DFT results

At the PBEsol ΔSCF on r2SCAN+rVV10 geometries level, an F atom (bonded to Xe, and to Hf of the surface) of intact adsorbed XeF2 on a-HfO2 with F coverage of 6.7 nm⁻² (adsorbed at an areal density of 0.84/nm²) (remark: not checked against measurements; one small patch, and a learned potential made the glass; the surface is metastable, as it has a lower form; at best metastable, as a reacted form is lower; less sure, as electrons probably drifted into a level that the hole pulls down) shows an E_B(F 1s) − E_B(F 1s, F bonded to Xe in XeF2 gas) of 0.23 eV.
At the r2SCAN ΔSCF on r2SCAN+rVV10 geometries level, an F atom (bonded to Hf, and to Zr of the surface; one of 2 alike) of intact adsorbed HfF4 on hydroxylated monoclinic ZrO2(-111) surface (4.5 bridging OH/nm²) (adsorbed at an areal density of 0.75/nm²) (remark: not checked against measurements; a bond of the surface opens) shows an E_B(F 1s) − E_B(F 1s, F bonded to Hf in HfF4 gas) of -2.42 eV, a F 1s BE shift, initial-state part (reference: F bonded to Hf in gas-phase HfF4) of -0.80 eV and an electronic relaxation part of the fluorine 1s XPS shift, referenced to F attached to Hf in HfF4 vapour of -1.62 eV.
At the PBEsol ΔSCF on r2SCAN geometries level, the B–F complex (B_C–F_i) in 4H-silicon carbide [#186] (4H polytype, charge +2, on the C site with 4 Si at 1.89 Å, atom: F with 1 B at 1.41 Å and 1 Si at 1.85 Å, part of the defect) (remark: such values missed their lab check, which had only other elements) shows a F 1s BE shift referenced to the fluorine-on-carbon defect with charge +1 of 1.57 eV.
At the RPBE ΔSCF on r2SCAN+rVV10 geometries level, an F atom (in F2S; bonded to S; one of 2 alike) of reacted SF4 (split into F2OS (with O from the slab, on Ir) and 2 × F (on Ir)) on Ir(111)-(2×2) with 0.25 ML of O in fcc sites (adsorbed at an areal density of 0.98/nm²) (remark: not checked against measurements; other products may be lower) shows a ΔE_B(F 1s) + Φ(adsorbate-free surface), relative to the average over 4 F bonded to S in gaseous SF4 of -2.43 eV.